Calculated properties

formula; symmetry; theory; remark; result
Tl₂SiSe₃; P1̄, #2; HSE06+SOC; -; 900 K conductivity-to-relaxation-time ratio (undoped) 6.7e-05 ×10¹⁸ per Ω m s
Ca₄BiNTe; Cmcm, #63; r2SCAN+SOC; The undoped crystal's own electrons and holes change the coefficient by 10 μV/K or more up to 10¹⁸ per cm³ at 900 K, and the second set's often at heavier doping and lower temperature too. Those values hang on the gap, and on giving electrons and holes the same relaxation time. r2SCAN usually makes a gap too narrow. HSE06 gives these bands a gap of 0.87 eV; "undoped electrical conductivity over relaxation time along the c axis at 300 K 1e-05 ×10¹⁸ per Ω m s; undoped electrical conductivity over relaxation time along the c axis at 600 K 0.0091 ×10¹⁸ per Ω m s; undoped electrical conductivity over relaxation time along the c axis at 900 K 0.12 ×10¹⁸ per Ω m s"
Sn₃SeS₃; P2₁/m, #11; r2SCAN+SOC; The undoped crystal's own electrons and holes change the coefficient by 10 μV/K or more up to 10¹⁹ per cm³ at 300 K, up to 10²⁰ at 600 K and up to 10²⁰ at 900 K, and the second set's often at heavier doping and lower temperature too. Those values, of which some even have their sign reversed, hang on the overlap, and on giving electrons and holes the same relaxation time. r2SCAN can close a real gap. HSE06 gives these bands a gap of 0.20 eV; "300 K conductivity-to-relaxation-time ratio (undoped) 1.8 ×10¹⁸ per Ω m s; 600 K conductivity-to-relaxation-time ratio (undoped) 4.2 ×10¹⁸ per Ω m s; 900 K conductivity-to-relaxation-time ratio (undoped) 7.2 ×10¹⁸ per Ω m s"
lanthanum cobalt carbide LaCoC₂; Cc, #9; HSE06+SOC; -; "intrinsic conductivity per relaxation time σ/τ at 300 K along the least conductive axis 0.0062 ×10¹⁸ per Ω m s; intrinsic conductivity per relaxation time σ/τ at 600 K along the least conductive axis 0.26 ×10¹⁸ per Ω m s; intrinsic conductivity per relaxation time σ/τ at 900 K along the least conductive axis 1.0 ×10¹⁸ per Ω m s"
Cu₂HgSnTeS₃; Cm, #8; r2SCAN+SOC; The undoped crystal's own electrons and holes change the coefficient by 10 μV/K or more up to 10¹⁹ per cm³ at 300 K, up to 10²⁰ at 600 K and up to 10²⁰ at 900 K, and the second set's often at heavier doping and lower temperature too. Those values, of which some even have their sign reversed, hang on the gap, and on giving electrons and holes the same relaxation time. r2SCAN usually makes a gap too narrow. HSE06 gives these bands a gap of 0.51 eV; "electrical conductivity per relaxation time σ/τ of the undoped material in its most conductive direction at 300 K 0.84 ×10¹⁸ per Ω m s; electrical conductivity per relaxation time σ/τ of the undoped material in its most conductive direction at 600 K 2.5 ×10¹⁸ per Ω m s; electrical conductivity per relaxation time σ/τ of the undoped material in its most conductive direction at 900 K 5.5 ×10¹⁸ per Ω m s; relaxation-time-normalized conductivity at 300 K (undoped, second-highest principal value) 0.69 ×10¹⁸ per Ω m s; relaxation-time-normalized conductivity at 600 K (undoped, second-highest principal value) 2.2 ×10¹⁸ per Ω m s; relaxation-time-normalized conductivity at 900 K (undoped, second-highest principal value) 4.7 ×10¹⁸ per Ω m s"
LaInOSe2; P4/nmm; HSE06+SOC; -; 900 K conductivity-to-relaxation-time ratio (undoped) 0.00027 ×10¹⁸ per Ω m s
BiIn2S4; Imma; HSE06+SOC; -; "undoped electrical conductivity over relaxation time along the c axis at 300 K 180 ×10¹⁸ per Ω m s; undoped electrical conductivity over relaxation time along the c axis at 600 K 180 ×10¹⁸ per Ω m s; undoped electrical conductivity over relaxation time along the c axis at 900 K 180 ×10¹⁸ per Ω m s"
BiTeSe; C2/m; r2SCAN+SOC; The undoped crystal's own electrons and holes change the coefficient by 10 μV/K or more up to 10¹⁹ per cm³ at 600 K and up to 10²⁰ at 900 K, and the second set's often at heavier doping and lower temperature too. Those values hang on the gap, and on giving electrons and holes the same relaxation time. r2SCAN usually makes a gap too narrow. HSE06 gives these bands a gap of 0.33 eV; "electrical conductivity per relaxation time σ/τ of the undoped material in its most conductive direction at 300 K 0.030 ×10¹⁸ per Ω m s; electrical conductivity per relaxation time σ/τ of the undoped material in its most conductive direction at 600 K 1.4 ×10¹⁸ per Ω m s; electrical conductivity per relaxation time σ/τ of the undoped material in its most conductive direction at 900 K 6.4 ×10¹⁸ per Ω m s; relaxation-time-normalized conductivity at 300 K (undoped, second-highest principal value) 0.021 ×10¹⁸ per Ω m s; relaxation-time-normalized conductivity at 600 K (undoped, second-highest principal value) 0.75 ×10¹⁸ per Ω m s; relaxation-time-normalized conductivity at 900 K (undoped, second-highest principal value) 3.2 ×10¹⁸ per Ω m s"
CuAu-type In₀.₅Ga₀.₅As; -; HSE06+SOC; -; "300 K conductivity-to-relaxation-time ratio (undoped) 6e-06 ×10¹⁸ per Ω m s; 600 K conductivity-to-relaxation-time ratio (undoped) 0.0069 ×10¹⁸ per Ω m s; 900 K conductivity-to-relaxation-time ratio (undoped) 0.093 ×10¹⁸ per Ω m s"
lead selenide PbSe; Cmcm, #63; r2SCAN+SOC; The undoped crystal's own electrons and holes change the coefficient by 10 μV/K or more up to 10¹⁹ per cm³ at 900 K, and the second set's often at heavier doping and lower temperature too. Those values hang on the gap, and on giving electrons and holes the same relaxation time. r2SCAN usually makes a gap too narrow. HSE06 gives these bands a gap of 0.88 eV; "600 K conductivity-to-relaxation-time ratio (undoped) 0.011 ×10¹⁸ per Ω m s; 900 K conductivity-to-relaxation-time ratio (undoped) 0.23 ×10¹⁸ per Ω m s"
LiBeSb; P63mc; r2SCAN+SOC; The undoped crystal's own electrons and holes change the coefficient by 10 μV/K or more up to 10¹⁸ per cm³ at 900 K, and the second set's often at heavier doping and lower temperature too. Those values hang on the gap, and on giving electrons and holes the same relaxation time. r2SCAN usually makes a gap too narrow. HSE06 gives these bands a gap of 1.12 eV; "600 K conductivity-to-relaxation-time ratio (undoped) 0.00086 ×10¹⁸ per Ω m s; 900 K conductivity-to-relaxation-time ratio (undoped) 0.035 ×10¹⁸ per Ω m s"
potassium phosphide K₄P₃; Cmcm, #63; r2SCAN+SOC; The undoped crystal's own electrons and holes change the coefficient by 10 μV/K or more up to 10²¹ per cm³ at 300 K, up to 10²¹ at 600 K and up to 10²¹ at 900 K, and the second set's often at heavier doping and lower temperature too. Those values, of which some even have their sign reversed, hang on the overlap, and on giving electrons and holes the same relaxation time. r2SCAN can close a real gap. HSE06 gives these bands no gap; "300 K conductivity-to-relaxation-time ratio (undoped) 39 ×10¹⁸ per Ω m s; 600 K conductivity-to-relaxation-time ratio (undoped) 38 ×10¹⁸ per Ω m s; 900 K conductivity-to-relaxation-time ratio (undoped) 38 ×10¹⁸ per Ω m s"
CuSiAsS; R3m, #160; HSE06+SOC; -; "σa/τ (undoped, 600 K) 0.00099 ×10¹⁸ per Ω m s; σa/τ (undoped, 900 K) 0.046 ×10¹⁸ per Ω m s; undoped electrical conductivity over relaxation time along the c axis at 600 K 0.00034 ×10¹⁸ per Ω m s; undoped electrical conductivity over relaxation time along the c axis at 900 K 0.014 ×10¹⁸ per Ω m s"
titanium indium carbide Ti₂InC; P6₃/mmc, #194; r2SCAN+SOC; The undoped crystal's own electrons and holes change the coefficient by 10 μV/K or more up to 10²¹ per cm³ at 300 K, up to 10²¹ at 600 K and up to 10²¹ at 900 K, and the second set's often at heavier doping and lower temperature too. Those values hang on the overlap, and on giving electrons and holes the same relaxation time. r2SCAN can close a real gap. HSE06 gives these bands no gap; "300 K conductivity-to-relaxation-time ratio (undoped) 270 ×10¹⁸ per Ω m s; 600 K conductivity-to-relaxation-time ratio (undoped) 270 ×10¹⁸ per Ω m s; 900 K conductivity-to-relaxation-time ratio (undoped) 270 ×10¹⁸ per Ω m s"
mercury cadmium zinc telluride Hg₂Cd₂ZnTe₅; I4̄m2, #119; r2SCAN+SOC; The undoped crystal's own electrons and holes change the coefficient by 10 μV/K or more up to 10¹⁹ per cm³ at 600 K and up to 10¹⁹ at 900 K, and the second set's often at heavier doping and lower temperature too. Those values, of which some even have their sign reversed, hang on the gap, and on giving electrons and holes the same relaxation time. r2SCAN usually makes a gap too narrow. HSE06 gives these bands a gap of 0.60 eV; "σa/τ (undoped, 300 K) 0.0061 ×10¹⁸ per Ω m s; σa/τ (undoped, 600 K) 0.20 ×10¹⁸ per Ω m s; σa/τ (undoped, 900 K) 0.73 ×10¹⁸ per Ω m s; undoped electrical conductivity over relaxation time along the c axis at 300 K 0.0052 ×10¹⁸ per Ω m s; undoped electrical conductivity over relaxation time along the c axis at 600 K 0.17 ×10¹⁸ per Ω m s; undoped electrical conductivity over relaxation time along the c axis at 900 K 0.61 ×10¹⁸ per Ω m s"
AgInTeS; Cc, #9; r2SCAN+SOC; The undoped crystal's own electrons and holes change the coefficient by 10 μV/K or more up to 10¹⁹ per cm³ at 900 K, and the second set's often at heavier doping and lower temperature too. Those values, of which some even have their sign reversed, hang on the gap, and on giving electrons and holes the same relaxation time. r2SCAN usually makes a gap too narrow. HSE06 gives these bands a gap of 1.09 eV; "600 K conductivity-to-relaxation-time ratio (undoped) 0.0069 ×10¹⁸ per Ω m s; 900 K conductivity-to-relaxation-time ratio (undoped) 0.11 ×10¹⁸ per Ω m s"
potassium beryllium phosphide K₄BeP₂; R3̄m, #166; r2SCAN+SOC; -; 900 K conductivity-to-relaxation-time ratio (undoped) 0.00084 ×10¹⁸ per Ω m s
silver titanium vanadium oxide AgTiVO₅; C2/c, #15; r2SCAN+SOC; "The undoped crystal's own electrons and holes change the coefficient by 10 μV/K or more up to 10¹⁸ per cm³ at 900 K, and the second set's often at heavier doping and lower temperature too. Those values hang on the gap, and on giving electrons and holes the same relaxation time. r2SCAN usually makes a gap too narrow. HSE06 gives these bands a gap of 2.74 eV; The holes are so heavy that they may hop rather than move in bands, which the calculation assumes"; "electrical conductivity per relaxation time σ/τ of the undoped material in its most conductive direction at 900 K 0.0014 ×10¹⁸ per Ω m s; relaxation-time-normalized conductivity at 900 K (undoped, second-highest principal value) 0.00068 ×10¹⁸ per Ω m s; intrinsic conductivity per relaxation time σ/τ at 900 K along the least conductive axis 0.00046 ×10¹⁸ per Ω m s"
Y₃NTe₃; P2₁/c, #14; r2SCAN+SOC; -; "electrical conductivity per relaxation time σ/τ of the undoped material in its most conductive direction at 900 K 0.0029 ×10¹⁸ per Ω m s; relaxation-time-normalized conductivity at 900 K (undoped, second-highest principal value) 0.0018 ×10¹⁸ per Ω m s; intrinsic conductivity per relaxation time σ/τ at 900 K along the least conductive axis 0.0013 ×10¹⁸ per Ω m s"
MgHg₂Se₂S; Cmc2₁, #36; r2SCAN+SOC; The undoped crystal's own electrons and holes change the coefficient by 10 μV/K or more up to 10¹⁸ per cm³ at 900 K, and the second set's often at heavier doping and lower temperature too. Those values hang on the gap, and on giving electrons and holes the same relaxation time. r2SCAN usually makes a gap too narrow. HSE06 gives these bands a gap of 1.21 eV; "σa/τ (undoped, 600 K) 0.0027 ×10¹⁸ per Ω m s; σa/τ (undoped, 900 K) 0.059 ×10¹⁸ per Ω m s; relaxation-time-normalized electrical conductivity of the undoped crystal parallel to the b axis at 600 K 0.0025 ×10¹⁸ per Ω m s; relaxation-time-normalized electrical conductivity of the undoped crystal parallel to the b axis at 900 K 0.055 ×10¹⁸ per Ω m s; undoped electrical conductivity over relaxation time along the c axis at 600 K 0.0024 ×10¹⁸ per Ω m s; undoped electrical conductivity over relaxation time along the c axis at 900 K 0.054 ×10¹⁸ per Ω m s"
Li2NbO3; C2/m; HSE06+SOC; -; "electrical conductivity per relaxation time σ/τ of the undoped material in its most conductive direction at 900 K 0.00052 ×10¹⁸ per Ω m s; relaxation-time-normalized conductivity at 900 K (undoped, second-highest principal value) 0.00037 ×10¹⁸ per Ω m s; intrinsic conductivity per relaxation time σ/τ at 900 K along the least conductive axis 0.00035 ×10¹⁸ per Ω m s"
LaBiO₂Te; I4mm, #107; HSE06+SOC; -; "σa/τ (undoped, 600 K) 0.00089 ×10¹⁸ per Ω m s; σa/τ (undoped, 900 K) 0.040 ×10¹⁸ per Ω m s; undoped electrical conductivity over relaxation time along the c axis at 600 K 0.00013 ×10¹⁸ per Ω m s; undoped electrical conductivity over relaxation time along the c axis at 900 K 0.0078 ×10¹⁸ per Ω m s"
Na2CdSn; P63/mmc; r2SCAN+SOC; The undoped crystal's own electrons and holes change the coefficient by 10 μV/K or more up to 10²⁰ per cm³ at 300 K, up to 10²⁰ at 600 K and up to 10²⁰ at 900 K, and the second set's often at heavier doping and lower temperature too. Those values, of which some even have their sign reversed, hang on the overlap, and on giving electrons and holes the same relaxation time. r2SCAN can close a real gap. HSE06 gives these bands no gap; "300 K conductivity-to-relaxation-time ratio (undoped) 19 ×10¹⁸ per Ω m s; 600 K conductivity-to-relaxation-time ratio (undoped) 21 ×10¹⁸ per Ω m s; 900 K conductivity-to-relaxation-time ratio (undoped) 24 ×10¹⁸ per Ω m s"
Y2CrN4; P21/m; r2SCAN+SOC; -; "electrical conductivity per relaxation time σ/τ of the undoped material in its most conductive direction at 900 K 0.0023 ×10¹⁸ per Ω m s; relaxation-time-normalized conductivity at 900 K (undoped, second-highest principal value) 0.0010 ×10¹⁸ per Ω m s; intrinsic conductivity per relaxation time σ/τ at 900 K along the least conductive axis 0.00059 ×10¹⁸ per Ω m s"
orthorhombic Cu₂GeSe₃; -; r2SCAN+SOC; The undoped crystal's own electrons and holes change the coefficient by 10 μV/K or more up to 10²¹ per cm³ at 300 K, up to 10²¹ at 600 K and up to 10²¹ at 900 K, and the second set's often at heavier doping and lower temperature too. Those values, of which some even have their sign reversed, hang on the overlap, and on giving electrons and holes the same relaxation time. r2SCAN can close a real gap; "300 K conductivity-to-relaxation-time ratio (undoped) 26 ×10¹⁸ per Ω m s; 600 K conductivity-to-relaxation-time ratio (undoped) 30 ×10¹⁸ per Ω m s; 900 K conductivity-to-relaxation-time ratio (undoped) 35 ×10¹⁸ per Ω m s"
BaCuScSe3; Cmcm; HSE06+SOC; -; 900 K conductivity-to-relaxation-time ratio (undoped) 0.00088 ×10¹⁸ per Ω m s
CdI2-type ZrTe₂; -; HSE06+SOC; -; "σa/τ (undoped, 300 K) 81 ×10¹⁸ per Ω m s; σa/τ (undoped, 600 K) 85 ×10¹⁸ per Ω m s; σa/τ (undoped, 900 K) 90 ×10¹⁸ per Ω m s; undoped electrical conductivity over relaxation time along the c axis at 300 K 23 ×10¹⁸ per Ω m s; undoped electrical conductivity over relaxation time along the c axis at 600 K 24 ×10¹⁸ per Ω m s; undoped electrical conductivity over relaxation time along the c axis at 900 K 25 ×10¹⁸ per Ω m s"
ordered Hf₀.₂₅Zr₀.₇₅S₂; R3̄m, #166; HSE06+SOC; -; 900 K conductivity-to-relaxation-time ratio (undoped) 0.00076 ×10¹⁸ per Ω m s
cesium copper zirconium selenide CsCuZrSe₃; Cmcm, #63; r2SCAN+SOC; The undoped crystal's own electrons and holes change the coefficient by 10 μV/K or more up to 10¹⁹ per cm³ at 600 K and up to 10¹⁹ at 900 K, and the second set's often at heavier doping and lower temperature too. Those values hang on the gap, and on giving electrons and holes the same relaxation time. r2SCAN usually makes a gap too narrow. HSE06 gives these bands a gap of 0.95 eV; "undoped electrical conductivity over relaxation time along the c axis at 300 K 0.00019 ×10¹⁸ per Ω m s; undoped electrical conductivity over relaxation time along the c axis at 600 K 0.053 ×10¹⁸ per Ω m s; undoped electrical conductivity over relaxation time along the c axis at 900 K 0.42 ×10¹⁸ per Ω m s"
Tb2O2Te; I4/mmm; r2SCAN+SOC; -; 900 K conductivity-to-relaxation-time ratio (undoped) 0.0027 ×10¹⁸ per Ω m s
Bi₂O₂Te; I4/mmm, #139; HSE06+SOC; -; "300 K conductivity-to-relaxation-time ratio (undoped) 1.6 ×10¹⁸ per Ω m s; 600 K conductivity-to-relaxation-time ratio (undoped) 6.2 ×10¹⁸ per Ω m s; 900 K conductivity-to-relaxation-time ratio (undoped) 12 ×10¹⁸ per Ω m s"
silver tin phosphide Ag₄SnP₁₀; R3m, #160; r2SCAN+SOC; The undoped crystal's own electrons and holes change the coefficient by 10 μV/K or more up to 10²⁰ per cm³ at 300 K, up to 10²⁰ at 600 K and up to 10²⁰ at 900 K, and the second set's often at heavier doping and lower temperature too. Those values, of which some even have their sign reversed, hang on the overlap, and on giving electrons and holes the same relaxation time. r2SCAN can close a real gap. HSE06 gives these bands no gap; "σa/τ (undoped, 300 K) 9.2 ×10¹⁸ per Ω m s; σa/τ (undoped, 600 K) 10 ×10¹⁸ per Ω m s; σa/τ (undoped, 900 K) 12 ×10¹⁸ per Ω m s; undoped electrical conductivity over relaxation time along the c axis at 300 K 6.7 ×10¹⁸ per Ω m s; undoped electrical conductivity over relaxation time along the c axis at 600 K 7.5 ×10¹⁸ per Ω m s; undoped electrical conductivity over relaxation time along the c axis at 900 K 8.7 ×10¹⁸ per Ω m s"